An interstitial F atom (Fᵢ) in monoclinic hafnia [P2₁/c] (net spin moment: 1 μB for charge 0, 0 μB for charge -1, metastable defect configuration for charge -1) was studied in r²SCAN (remark: such barriers missed their lab check, and real ones can be far lower), where its ΔEb for electron capture, q = 0 (classical, from potential energy curves along the configuration coordinate) equals 0.46 eV.